DFT results

We ran r2SCAN meta-GGA on an O atom (bonded to 1 In, 1 Ga and 1 Zn; 3.88 Å from the defect) at interstitial H (charge -1; as a hydroxyl; nearest metals In at 2.6 Å, Zn at 2.6 Å, Ga at 3.0 Å, Ga at 3.0 Å and Ga at 3.1 Å) in amorphous InGaZnO4 of low density (5.24 g/cm³) (remark: such values missed their lab check; a learned potential made the glass; metals trap two of the electrons, and in HSE06 such forms are almost never as stable as charge +1) and found that its C_Q (e²qQ/h) of ¹⁷O is -3.88 MHz and its asymmetry parameter of the nuclear quadrupole interaction is 0.66.
When an O atom (bonded to 1 In, 1 Ga and 2 Zn; 3.17 Å from the defect) at an O vacancy (charge +2; the missing O was bonded to 2 In and 2 Zn; nearest metals In at 2.0 Å, Zn at 2.3 Å, Zn at 2.3 Å, In at 3.0 Å and Zn at 3.4 Å) in amorphous oxide with a metal composition of In:Ga:Zn = 3:1:1 is calculated with HSE06 on r2SCAN geometries (remark: such values missed their lab check; a learned potential made the glass; includes a lasting rearrangement of the glass), the C_Q (e²qQ/h) of ¹⁷O is 1.27 MHz.
When an O atom (bonded to 2 In and 1 Ga; 2.54 Å from the defect) at interstitial H (charge -1; as a hydroxyl; nearest metals Ga at 2.5 Å, In at 2.6 Å, In at 2.7 Å, Ga at 2.8 Å and In at 3.1 Å) in amorphous oxide with a metal composition of In:Ga:Zn = 4:1:1 is calculated with LAK on r2SCAN geometries (remark: such values missed their lab check; a learned potential made the glass; metals trap two of the electrons, and in HSE06 such forms are almost never as stable as charge +1; includes a lasting rearrangement of the glass), the C_Q (e²qQ/h) of ¹⁷O is 5.04 MHz.
We ran r2SCAN meta-GGA on an O atom (bonded to 2 In, 1 Ga and 1 Zn; 2.67 Å from the defect) at interstitial H (charge -1; as H on metal; nearest metals Zn at 1.7 Å, Zn at 1.7 Å, In at 3.0 Å, In at 3.2 Å and Ga at 3.3 Å) in amorphous In-Ga-Zn oxide (In:Ga:Zn = 3:1:2) (remark: such values missed their lab check; a learned potential made the glass; the structure isn't a minimum in HSE06; usually not the lowest form at this charge; includes a lasting rearrangement of the glass) and found that its C_Q (e²qQ/h) of ¹⁷O is 3.60 MHz and its asymmetry parameter of the nuclear quadrupole interaction is 0.30.
When an O atom (bonded to 3 In and 1 Zn at 1.95 to 2.29 Å) in amorphous oxide with a metal composition of In:Ga:Zn = 5:1:3 (pristine structure from quench run 4) is calculated with r2SCAN with semicore states (remark: such values missed their lab check; a learned potential made the glass), the C_Q (e²qQ/h) of ¹⁷O is 1.32 MHz.
We ran r2SCAN meta-GGA on an O atom (bonded to 1 In and 3 Zn; 3.40 Å from the defect) at interstitial H (charge +1; as a hydroxyl; nearest metals Zn at 2.4 Å, Ga at 2.5 Å, Zn at 2.7 Å, Zn at 2.7 Å and Zn at 2.7 Å) in amorphous oxide with a metal composition of In:Ga:Zn = 1:1:4 (remark: such values missed their lab check; a learned potential made the glass; includes a lasting rearrangement of the glass) and found that its C_Q (e²qQ/h) of ¹⁷O is 3.44 MHz and its asymmetry parameter of the nuclear quadrupole interaction is 0.44.
When an O atom (bonded to 2 Ga and 1 Zn; 3.09 Å from the defect) at an O vacancy holding one H (charge +1; as H on metal; the missing O was bonded to 3 Ga; nearest metals Ga at 1.7 Å, Ga at 1.9 Å, Ga at 2.0 Å, Zn at 3.5 Å and Zn at 3.5 Å) in amorphous oxide with a metal composition of In:Ga:Zn = 1:3:2 is calculated with HSE06 on r2SCAN geometries (remark: such values missed their lab check; a learned potential made the glass), the C_Q (e²qQ/h) of ¹⁷O is 6.71 MHz.
When an O atom (bonded to 1 In and 3 Zn; 3.52 Å from the defect) at interstitial H (charge +1; as a hydroxyl; nearest metals Ga at 2.4 Å, Zn at 2.4 Å, Ga at 2.6 Å, In at 2.9 Å and Ga at 3.1 Å) in amorphous oxide with a metal composition of In:Ga:Zn = 1:3:6 is calculated with LAK on r2SCAN geometries (remark: such values missed their lab check; a learned potential made the glass), the C_Q (e²qQ/h) of ¹⁷O is 1.46 MHz.
We ran LAK on r2SCAN geometries on an O atom (bonded to 3 Ga; 3.87 Å from the defect) (the lower in coupling of 2 such) at an O vacancy holding two H (charge +2; as one H on metal and a hydroxyl; the missing O was bonded to 3 Ga; nearest metals Ga at 1.8 Å, Ga at 1.9 Å, Ga at 2.2 Å, Ga at 3.4 Å and Ga at 3.7 Å) in amorphous Ga-Zn oxide (Ga:Zn = 5:1) (remark: such values missed their lab check; a learned potential made the glass) and found that its C_Q (e²qQ/h) of ¹⁷O is 4.97 MHz.
We ran r2SCAN meta-GGA on an O atom (bonded to 3 In; 3.89 Å from the defect) at an O vacancy holding one H (charge -1; as H on metal; the missing O was bonded to 1 In, 1 Ga and 2 Zn; nearest metals Ga at 1.5 Å, In at 1.9 Å, Zn at 2.2 Å, In at 3.0 Å and In at 3.6 Å) in amorphous oxide with a metal composition of In:Ga:Zn = 2:1:2 (remark: such values missed their lab check; a learned potential made the glass; metals trap two of the electrons, and in HSE06 such forms are almost never as stable as charge +1) and found that its C_Q (e²qQ/h) of ¹⁷O is 4.81 MHz and its asymmetry parameter of the nuclear quadrupole interaction is 0.79.
When an O atom (bonded to 1 In and 2 Zn; 3.00 Å from the defect) at interstitial H (charge -1; as a hydroxyl; nearest metals In at 2.6 Å, In at 2.7 Å, In at 3.0 Å, Zn at 3.0 Å and In at 3.2 Å) in amorphous oxide with a metal composition of In:Ga:Zn = 4:2:3 is calculated with HSE06 on r2SCAN geometries (remark: such values missed their lab check; a learned potential made the glass; metals trap two of the electrons, and in HSE06 such forms are almost never as stable as charge +1), the C_Q (e²qQ/h) of ¹⁷O is 4.35 MHz.
We ran HSE06 on r2SCAN geometries on an O atom (bonded to 2 In and 2 Ga at 1.92 to 2.42 Å) in amorphous In-Ga-Zn oxide (In:Ga:Zn = 1:2:1) (defect-free, quenched sample 4) (remark: such values missed their lab check; a learned potential made the glass) and found that its C_Q (e²qQ/h) of ¹⁷O is -2.78 MHz.
We ran r2SCAN meta-GGA on an O atom (bonded to 2 In and 1 Zn; 3.11 Å from the defect) at an O vacancy (charge +2; the missing O was bonded to 4 In; nearest metals In at 1.7 Å, In at 2.1 Å, In at 2.3 Å, In at 2.5 Å and Zn at 3.2 Å) in amorphous In-Ga-Zn oxide (In:Ga:Zn = 5:1:6) (remark: such values missed their lab check; a learned potential made the glass; includes a lasting rearrangement of the glass) and found that its C_Q (e²qQ/h) of ¹⁷O is 2.93 MHz and its asymmetry parameter of the nuclear quadrupole interaction is 0.60.
We ran r2SCAN meta-GGA on an O atom (bonded to 3 Ga; 2.42 Å from the defect) at an O vacancy holding one H (charge -1; as H on metal; the missing O was bonded to 3 Ga; nearest metals Ga at 1.7 Å, Ga at 1.8 Å, Ga at 2.5 Å, Ga at 3.0 Å and Ga at 3.7 Å) in Ga2O3 (amorphous) (remark: such values missed their lab check; a learned potential made the glass; metals trap two of the electrons, and in HSE06 such forms are almost never as stable as charge +1) and found that its C_Q (e²qQ/h) of ¹⁷O is 6.07 MHz and its asymmetry parameter of the nuclear quadrupole interaction is 0.67.
We ran HSE06 on r2SCAN geometries on an O atom (bonded to 1 In and 2 Ga; 4.00 Å from the defect) at interstitial H (charge -1; as H on metal; nearest metals In at 2.0 Å, Ga at 2.1 Å, In at 2.2 Å, Ga at 2.6 Å and Ga at 3.0 Å) in amorphous In-Ga-Zn oxide (In:Ga:Zn = 2:2:1) (remark: such values missed their lab check; a learned potential made the glass; usually not the lowest form at this charge) and found that its C_Q (e²qQ/h) of ¹⁷O is -4.51 MHz.
We ran LAK on r2SCAN geometries on an O atom (bonded to 1 In and 2 Ga at 1.84 to 2.05 Å) in amorphous oxide with a metal composition of In:Ga:Zn = 1:1:2 (pristine structure from quench run 1) (remark: such values missed their lab check; a learned potential made the glass) and found that its C_Q (e²qQ/h) of ¹⁷O is 5.43 MHz.